At the transition-state theory on r2SCAN+rVV10 level, the reaction O-H* + Zr(NMe2)4 → O-Zr(NMe2)3* + HNMe2 (Zr(NMe2)4 = tetrakis(dimethylamido)zirconium) at a full inhibitor layer of bis(dimethylamino)dimethylsilane (bound by SiMe2(NMe2)2 + H* → SiC4H12N* + C2H7N; 2.1 per nm²) on amorphous SiO2 with 4.1 OH per nm² (1.45 nm² cell, gas at 10 Pa) (remark: not checked against measurements; one patch of a glass that a learned potential made; the slab has a lower form; with estimated vibrations) shows a log10 of net reaction events per site per second at 150 °C, disregarding competing reactions of -3.1, a log10 of net reaction events per site per second at 250 °C, disregarding competing reactions of -3.5 and a log10 of net reaction events per site per second at 350 °C, disregarding competing reactions of -3.7.

According to transition-state theory on ωB97M-V//r2SCAN+rVV10, the reaction C2H3O2* + H2O → AcOH + OH* at a full inhibitor layer of acetic acid (bound by AcOH + NH2* → C2H3O2* + NH3; 4.3 per nm²) on a-Si3N4 with 4.3 NH2/nm² and 4.3 NH/nm² (1.16 nm² cell, gas at 10 Pa) (remark: r2SCAN+rVV10 missed its lab check on layers' densities and losses; its edge-sharing tetrahedra may be unusually reactive; one patch of a glass that a learned potential made; the loss may only thin the layer; the saddle covers only part of the step; the slab has a lower form; the top comes before the co-reactant splits) has a log10 of net reaction events per site per second at 150 °C, disregarding competing reactions of -5.0, a log10 of net reaction events per site per second at 250 °C, disregarding competing reactions of -4.1, a log10 of net reaction events per site per second at 350 °C, disregarding competing reactions of -3.5 and a log10 of net reaction events per site per second at 450 °C, disregarding competing reactions of -3.0.

According to transition-state theory on rev-vdW-DF2//r2SCAN+rVV10, the reaction HfCp(NMe2)3 → C11H22HfN3* + H* (by C-H scission; HfCp(NMe2)3 = (cyclopentadienyl)tris(dimethylamido)hafnium) at a full inhibitor layer of ethanethiol (bound by EtSH → C2H5S* + ½ H2; 6.3 per nm²), less one molecule per cell, on clean Ru(0001) (1.57 nm² cell, gas at 10 Pa) (remark: not checked against measurements; an unconfirmed saddle; assumes that the H is carried off; other bonds change too; the inhibitors move aside, over an unknown barrier; with estimated vibrations) has a log10 of net reaction events per site per second at 150 °C, disregarding competing reactions of -23.0, a log10 of net reaction events per site per second at 250 °C, disregarding competing reactions of -19.9 and a log10 of net reaction events per site per second at 350 °C, disregarding competing reactions of -17.8.

According to transition-state theory on HSE06-D3(BJ)//r2SCAN+rVV10, the reaction O-H* + Hf(MeCp)2Me2 → O-Hf(MeCp)Me2* + MeCpH (Hf(MeCp)2Me2 = dimethylbis(methylcyclopentadienyl)hafnium) at a full inhibitor layer of aniline (bound by aniline + OH* → C6H6N* + H2O; 4.2 per nm²) on amorphous HfO2 with 6.7×10¹⁴ OH/cm² (1.19 nm² cell, gas at 10 Pa) (remark: not checked against measurements; crowded by its periodic images; from a constrained structure, not a true saddle; one patch of a glass that a learned potential made; the final products' energy is unknown; with estimated vibrations) has a log10 of net reaction events per site per second at 150 °C, disregarding competing reactions of -74.2, a log10 of net reaction events per site per second at 250 °C, disregarding competing reactions of -60.5 and a log10 of net reaction events per site per second at 350 °C, disregarding competing reactions of -51.2.

At the transition-state theory on rev-vdW-DF2//r2SCAN+rVV10 level, the reaction [C2H3O2]* + Ta(NMe2)5 → NMe2* + [C2H3O2]Ta(NMe2)4* (Ta(NMe2)5 = pentakis(dimethylamido)tantalum) at a full inhibitor layer of acetic acid (bound by AcOH → C2H3O2* + ½ H2; 7.4 per nm²) on clean W(110) (1.48 nm² cell, gas at 10 Pa) (remark: not checked against measurements; a surface atom is drawn up, over an unknown barrier; from a constrained structure, not a true saddle; the final products' energy is unknown; with estimated vibrations) shows a log10 of net reaction events per site per second at 150 °C, disregarding competing reactions of -95.5, a log10 of net reaction events per site per second at 250 °C, disregarding competing reactions of -78.4 and a log10 of net reaction events per site per second at 350 °C, disregarding competing reactions of -66.8.

According to transition-state theory on optB88-vdW//r2SCAN+rVV10, the reaction [C6H13S]* + MoCl5 → Cl* + [C6H13S]MoCl4 at a full inhibitor layer of hexanethiol (bound by HexSH + OH* → C6H13S* + H2O; 4.5 per nm²), less one molecule per cell, on amorphous Al2O3 with 7.2×10¹⁴ OH/cm² (1.11 nm² cell, gas at 10 Pa) (remark: not checked against measurements; a higher saddle may lie on the way; from a constrained structure, not a true saddle; in the adsorbed product the ligand only bridges to the surface; one patch of a glass that a learned potential made; the products lie above the transition state; the separated products may be too high; the slab has a lower form; the top may be a constrained point on the way into the layer; with estimated vibrations) has a log10 of net reaction events per site per second at 250 °C, disregarding competing reactions of 3.8, a log10 of net reaction events per site per second at 400 °C, disregarding competing reactions of 3.3 and a log10 of net reaction events per site per second at 550 °C, disregarding competing reactions of 2.4.

At the transition-state theory on r2SCAN+rVV10 level, the reaction [C6H6N]* + Mo(NtBu)2(NMe2)2 → NMe2* + [C6H6N]Mo(NtBu)2(NMe2) (Mo(NtBu)2(NMe2)2 = bis(tert-butylimido)bis(dimethylamido)molybdenum) at a full inhibitor layer of aniline (bound by aniline → C6H6N* + ½ H2; 4.5 per nm²) on pristine (100) surface of TiN (1.78 nm² cell, gas at 10 Pa) (remark: not checked against measurements; from a constrained structure, not a true saddle; its electronic state is in doubt; the final products' energy is unknown; with estimated vibrations) shows a log10 of net reaction events per site per second at 150 °C, disregarding competing reactions of -67.9, a log10 of net reaction events per site per second at 250 °C, disregarding competing reactions of -56.4 and a log10 of net reaction events per site per second at 350 °C, disregarding competing reactions of -48.5.